crystal, symmetry, theory, result
Sr2ZnTaO6, P21/c, r²SCAN, net magnetic moment 0.10 μB per atom
rhombohedral Ir2Sr3O9, R-3c, r²SCAN, shear modulus 19.8 GPa; Young's modulus 55.4 GPa; Poisson ratio 0.40; density 7.21 g/cm³; hydrostatic bulk modulus 90.0 GPa; universal anisotropy index 24
rhombohedral Hf3Li4S8, R-3m, r2SCAN + SOC, r2SCAN gap with the coupling 1.57 eV
tetragonal AlCo2Nb2Sb, I-42d, r²SCAN, bulk over shear modulus 1.81; longitudinal sound speed 6.28 km/s; transverse sound speed 3.54 km/s; mean sound speed 3.94 km/s; Debye temperature 461 K; minimum lattice thermal conductivity 1.1 W/(m K)
CrCu7, Fm-3m, r²SCAN, formation energy 0.09 eV per atom
orthorhombic Al16Ir9La2, Immm, r²SCAN, interband ε2 (0.5 eV) 47; interband ε2 (0.75 eV) 29; interband ε2 (1 eV) 29; interband ε2 (1.25 eV) 25; interband ε2 (1.5 eV) 20; interband ε2 (2 eV) 16
tetragonal Zn4ScSr3, P4/mmm, r²SCAN, width of hyperbolic range 0.00 eV; mean interband ε2 from 800 to 2500 nm 39
cubic Rb3SbSe4, I-43m, r2SCAN+rVV10 shifted to the HSE06 gap, direct absorption at 589 nm 0.00 per μm; efficiency of an ideal solar cell 0.5 μm thick by direct absorption 6.0 %
C9H13ClN2O2, P-1, r2SCAN+rVV10, mean Bader basin volume (C) 10.1 Å³; mean Bader basin volume (H) 4.3 Å³; mean Bader basin volume (O) 19.1 Å³; mean Bader basin volume (N) 14.7 Å³; mean Bader basin volume (Cl) 34.7 Å³
orthorhombic Zn5Rh2Sr, Immm, r²SCAN, formation energy -0.33 eV per atom
tetragonal Ru5Zr2GeSi2, P4/mbm, r²SCAN, mean interband ε2 from 800 to 2500 nm 15
TiCuZn, P-62m, r²SCAN, nearest neighbours (Cu–Zn) 2.48 Å; nearest neighbours (Ti–Cu) 2.63 Å